Calculated properties

AM05 run on BaBi2HfO6 in R3, rhombohedral finished: calculated direct gap Eg,dir = 3.009 eV
r²SCAN run on Ba2PbMoO6 in C2/m, monoclinic finished: calculated direct gap Eg,dir = 1.548 eV
SCAN run on beta-Ga2O3 in C2/m finished: calculated direct gap Eg,dir = 2.860 eV [experiment: smallest direct gap = 4.9 eV (β, ARPES)]
DD-RSH-CAM run on C3H5NO2 in P-1 finished: calculated direct gap Eg,dir = 9.881 eV
HSE06 run on Cu2CdGeTe4 in I-4, tetragonal, (001) plane strained biaxially by -4.5%, remaining dimensions unchanged finished: calculated direct gap Eg,dir = 0.696 eV
r2SCAN-L run on Ga4AlAs2Sb3 in Imm2, orthorhombic finished: calculated direct gap Eg,dir = 0.330 eV
SCAN run on SiGe2N4 in P2_1/m, monoclinic finished: calculated direct gap Eg,dir = 3.366 eV
DSH run on CuLi2IrH6 in P-3m1, on the lattice of NaLi2IrH6 finished: calculated direct gap Eg,dir = 5.161 eV
PBEsol run on Ba2CdO3 in Pnma, orthorhombic finished: calculated direct gap Eg,dir = 2.114 eV
BLYP run on CaMgTi2O6 in Pmn21 finished: calculated direct gap Eg,dir = 2.590 eV
WC run on CdZrO3 in R-3c, rhombohedral finished: calculated direct gap Eg,dir = 2.439 eV
HSE06 run on Mg5SSeTe3 in R3m finished: calculated direct gap Eg,dir = 2.523 eV
DSH run on C17H15NS4 in P1, triclinic finished: calculated direct gap Eg,dir = 2.615 eV
HSE06 run on MgIn2GeN4 in Pmm2 finished: calculated direct gap Eg,dir = 1.124 eV
PBE0 run on PbTe in P63mc, on the lattice of HgTe (remark: doubtful) finished: calculated direct gap Eg,dir = 1.272 eV [experiment: unstrained PbTe (rocksalt, Fm-3m): smallest direct gap = 0.32 eV (300 K, direct)]
r²SCAN run on K2TeBr4I2 in C2/m, monoclinic, under biaxial strain of -3% in the (010) plane finished: calculated direct gap Eg,dir = 2.253 eV